Computed values

Compound	Symmetry	System	Functional	Remark	Result
β-Si3N4(10-10) covered with NH2 (4.5 nm⁻²) and NH (4.5 nm⁻²)	-	band of the wag of NH2 bonded to Hf and Si (mixed with the symmetric N-C stretch of CH3 bonded to N; one mode per cell) at the reacting site after the step N-H* + Hf(NMe2)4 → N-Hf(NMe2)3* + HNMe2, computational cell 1.3 nm² in area	DFT-PBEsol	not checked against measurements; the product may have lower forms	IR intensity per cell with the field normal to the surface 27 km/mol
B2Zr	P6/mmm	V_B–O complex, O coordinated by 1 B	DFT-r2SCAN	-	nearest O–B separation 1.40 angstrom; distance from O to the nearest ideal B lattice site (vacant) 0.74 angstrom
amorphous ternary oxide containing indium and zinc in a mole ratio of 5 to 1	-	In atom (with a share of the trapped electrons; neighbours O at 2.10, 2.13 and 2.21 Å; nearest metal Zn at 3.01 Å; 2.43 Å from the defect) at interstitial H (charge -1; as a hydroxyl; nearest metals In at 2.4 Å, In at 2.7 Å, In at 2.8 Å, In at 2.8 Å and Zn at 3.2 Å)	LAK on r²SCAN geometries	such values missed their lab check, which had only other elements; a learned potential made the glass; it may ionize in a larger cell; metals trap two of the electrons, and in HSE06 such forms are almost never as stable as charge +1; includes a lasting rearrangement of the glass	¹¹⁵In quadrupole coupling C_Q (eQV_zz/h) -318 MHz; EFG tensor asymmetry 0.73
aqueous conversion of [Y(NO3)(OH)(H2O)5]⁺ (distorted dodecahedral, singlet, ligand bound by 2 O) to [Y(NO3)(OH)(H2O)4]⁺ (pentagonal bipyramidal, singlet, ligand bound by 2 O)	-	balanced by liquid water; ligand, in any protonation state: nitrate	PBE0-D3(BJ)/SMD//B3LYP-D4 with no outer waters	not checked against measurements	standard ΔG at 25 °C -1.6 kJ/mol
amorphous oxide with a metal composition of In:Ga:Zn = 5:1:6	-	Zn atom (bonded to 4 O; 3.15 Å from the defect) at an O vacancy holding one H (charge -1; as H on metal; the missing O was bonded to 2 In and 2 Zn; nearest metals Zn at 1.8 Å, In at 1.9 Å, In at 1.9 Å, Zn at 2.5 Å and Zn at 3.1 Å)	LAK on r²SCAN geometries	such values missed their lab check; a learned potential made the glass; the structure isn't a minimum in HSE06; metals trap two of the electrons, and in HSE06 such forms are almost never as stable as charge +1	⁶⁷Zn NQCC (C_Q) -16.8 MHz
GaN	P63mc	Be on Ga's site at the threading mixed (a+c) dislocation, Burgers vector 1/3⟨11-23⟩, line along [0001], glide plane (1-100), lowest core structure found, one defect per 10.4 Å of line	DFT-r2SCAN	-	nearest-neighbor distance of Be at the dislocation core, charge state -1 1.59 angstrom; Löwdin charge on Be at the dislocation core in charge state -1 1.58 e; lowest-energy site to core center distance (q = -1) 4.8 angstrom; excess Voronoi volume, in the undecorated dislocation core, of the lowest-energy site for defect charge -1 8.5 %
CHf	Fm-3m	Li in solid solution, chemical-potential range limited by precipitation of the pure elements or by vacancies forming spontaneously, without other compounds as competing phases	RPBE on r²SCAN geometries	not checked against measurements	Hf-rich equilibrium activation enthalpy of interstitial diffusion, with its most stable site as the zero of energy 1.50 eV; C-rich equilibrium activation enthalpy of interstitial diffusion, with its most stable site as the zero of energy 1.50 eV
pristine amorphous InGaZnO4 surface	-	one impact of a neutral 25 eV Cl atom, normal incidence, impact line 0.86 Å from an O atom 2.0 Å below the top and 1.02 Å from a Zn atom 2.0 Å below the top, slab at 0 K	r²SCAN+rVV10 on r²SCAN geometries	not checked against measurements; one trajectory, not a mean; a learned potential made the glass	net reaction energy of the Cl impact, relaxed slab with Cl and all ejecta at rest, against the untouched slab and free projectile 2.53 eV
aqueous-phase conversion of [Ce(H2O)8]³⁺ to [Ce(C3H6NO3)(H2O)6]²⁺ by uptake of C3H6NO3⁻ and loss of 2 H2O	-	ligand, in any protonation state: L-serinate	r²SCAN-D4/SMD//B3LYP-D4 with no outer waters	the same calculation in ωB97M-V/SMD missed its lab check; the method's mean absolute error on like measurements is 10.1 log units; Ce's f orbital was held fixed, which can move it by several kJ/mol	log10 of the association constant at 25 °C 11.2
monoclinic HfO2	P2_1/c	Mg incorporated on the Hf sublattice next to Ta incorporated on the Hf sublattice, charge 0, spin 1/2, about C1 symmetry, nucleus: Ta with 7 O at 1.88 to 2.27 Å, part of the defect, 3.72 Å from the atom with the most spin	DD-PBE0 on HSE06 geometries	transition-metal guests' couplings missed their lab check; this charge is never the stable one; the isotropic part lacks core polarization	axial component b of the ¹⁸¹Ta hyperfine tensor (A∥ = A_iso + 2b) -0.10 MHz
InAlP2 (P-4m2) with S on 1.56% of the P sites (3.4×10²⁰ cm⁻³)	-	ordered alloy, periodic array of neutral dopants, at the undoped r2SCAN lattice, no spin-orbit coupling	LAK on r²SCAN geometries	not checked against measurements; the sampled k-points may miss some valleys	Fermi energy E_F above the conduction-band minimum (CBM) 0.163 eV
ordered Ga0.25Al0.75P	P-43m	Ru incorporated on the Ga sublattice, ordered alloy	DD-RSH-CAM	less sure for a partly filled d or f shell	(+/0) donor level above the valence band 1.07 eV; (+/0) donor level below the conduction band 1.39 eV; (0/-) acceptor level above the valence band 1.75 eV; (0/-) acceptor level below the conduction band 0.71 eV
an NbOI2-type monolayer of NbOBr2	-	at +2% strain along the metal-oxygen chain axis with the other axis held, in a form with the cell's two metals shifted opposite ways, on the polar form's lattice	r²SCAN+rVV10	not checked against measurements	total energy with respect to the polar structure 15.89 meV per 8-atom cell
isolated silver adatom on the (0001) surface of cobalt subjected to 3% tensile biaxial strain	-	-	RPBE	-	d_TS(ad–Co), shortest, lowest-barrier hop 2.60 angstrom; adatom height at the transition state of the easiest hop, relative to the clean surface's outermost atom 2.21 angstrom; Bader charge in the transition state (TS) of the easiest hop -0.04 e; magnitude of the adatom's Hirshfeld magnetic moment (spin only) at the easiest hop's transition state 0.01 Bohr magnetons
monoclinic ZrO2	P21/c	C on O's site next to Y on Zr's site, charge +2, at a 3-fold site of O, C1 symmetry, local vibrational mode: the 2nd highest of 2, mainly a stretch of O-C	PBEsol at r²SCAN's lattice	its lab check passed, but had no case like this	wave number within the harmonic approximation 934 cm^-1
(101) surface of α-cristobalite SiO2 with 4.9 Q³ silanols per nm²	-	reaction Zr-O-H* + SiH3(NiPr2) → Zr-O-SiH3* + HNiPr2 (next cycle's ligand exchange; following O-H* + ZrCl4 → O-ZrCl3* + HCl and then O-ZrCl3* + H2O → O-ZrCl2(OH)* + HCl and then O-ZrCl2(OH)* + H2O → O-ZrCl(OH)2* + HCl and then O-ZrCl(OH)2* + H2O → O-Zr(OH)3* + HCl; the grafted Zr is bonded to one O and one OH of the surface), simulation box cross-sectional area: 1.63 nm2	r²SCAN+rVV10	-	vacuum-referenced highest occupied level of the unreacted slab -7.67 eV; slab LUMO energy relative to vacuum before the reaction step -1.26 eV; highest occupied level of the slab relative to the vacuum level after the reaction and removal of any gaseous product -7.50 eV; position of the reacted slab's lowest empty electronic state relative to E_vac after release of any product gas -1.40 eV
amorphous ternary oxide containing indium and zinc in a mole ratio of 1 to 5	-	In atom (bonded to 5 O; 3.85 Å from the defect) at an O vacancy holding one H (charge -1; as H on metal; the missing O was bonded to 1 In and 3 Zn; nearest metals Zn at 1.9 Å, Zn at 2.0 Å, Zn at 2.1 Å, In at 2.6 Å and Zn at 3.1 Å)	HSE06 on r²SCAN geometries	such values missed their lab check, which had only other elements; a learned potential made the glass; metals trap two of the electrons, and in HSE06 such forms are almost never as stable as charge +1	¹¹⁵In quadrupole coupling C_Q (eQV_zz/h) -43 MHz
2H-MoS2	P63/mmc	I on S's site	DFT-HSE06	this method missed its lab check	(+/0) donor level below the conduction band 0.42 eV
amorphous oxide with a metal composition of In:Ga:Zn = 2:1:2	-	In atom (with a share of the trapped electrons; neighbours O at 2.05, 2.21 and 2.22 Å; nearest metal Zn at 2.71 Å; 3.73 Å from the defect) at interstitial H (charge -1; as a hydroxyl; nearest metals In at 2.7 Å, Zn at 2.7 Å, Zn at 2.7 Å, Ga at 2.9 Å and Zn at 3.0 Å)	LAK on r²SCAN geometries	such values missed their lab check, which had only other elements; a learned potential made the glass; metals trap two of the electrons, and in HSE06 such forms are almost never as stable as charge +1; includes a lasting rearrangement of the glass	¹¹⁵In quadrupole coupling C_Q (eQV_zz/h) -428 MHz; EFG tensor asymmetry 0.39
NiSi	Pnma	zinc atoms randomly occupying silicon lattice sites, 6.2 defects per 100 lattice sites, i.e. 12% of the Si sublattice	r²SCAN on PBEsol geometries	a cell changed shape, which a film might not allow	approximate relative contribution of nickel to the PDOS at E_F 82 %; approximate relative contribution of silicon to the PDOS at E_F 15 %; approximate relative contribution of zinc to the PDOS at E_F 2 %
a Ga dangling bond (backed by three N) near the interface of SiO2 on the polar faces of Al0.25Ga0.75N	-	0.6 Å into the Al0.25Ga0.75N from interface 1, the metal face, (0001), of Al0.25Ga0.75N against SiO2, total charge 0, reaction: among the atoms of Ga-H + HCl, a step that breaks Ga-O, Ga-H and Cl-H and forms Al-Cl and H-H	DFT-r2SCAN	one path at one site in one model; an end point may not be fully relaxed; may include a change elsewhere in the stack; the path dips below its end; not checked against measurements	ΔE of the final state (reference: passivated site alone at q = 0 and free HCl) -0.56 eV
gaseous Ni(CO)2(OH2)	-	name: aquadicarbonylnickel	G0W0@ωB97X-D3(BJ)//ωB97X-D3(BJ)	not checked against measurements	negative of the energy of occupied level 1 relative to vacuum, counted from the highest, degenerate levels grouped 7.3 eV; negative of the energy of occupied level 2 relative to vacuum, counted from the highest, degenerate levels grouped 7.4 eV; negative of the energy of occupied level 3 relative to vacuum, counted from the highest, degenerate levels grouped 7.5 eV; negative of the energy of occupied level 4 relative to vacuum, counted from the highest, degenerate levels grouped 7.6 eV; negative of the energy of occupied level 5 relative to vacuum, counted from the highest, degenerate levels grouped 7.9 eV; negative of the energy of occupied level 6 relative to vacuum, counted from the highest, degenerate levels grouped 14.2 eV
pristine Mo(110) slab	-	band of the symmetric stretch of H bonded to Mo and Si (mixed with the antisymmetric stretch of H bonded to Mo and Si; one mode per cell) at the reacting site after the step SiH2Cl* → SiH2* + Cl* (earlier: SiH2Cl2 dissociates at its bond to Cl), computational cell 1.1 nm² in area	r²SCAN+rVV10	such values missed their lab check in r2SCAN+rVV10; the product may have lower forms	wave number (harmonic) 1578 cm^-1; vibrational wavenumber in the harmonic approximation with hydrogen exchanged for deuterium 1121 cm^-1
Al2Au	Fm-3m	Os diffusing by the vacancy mechanism, substituting for Al, as a complex with a vacant Al site	optB86b-vdW on r²SCAN geometries	the same calculation in r2SCAN missed its lab check	activation energy of diffusion at a fixed vacancy concentration 0.61 eV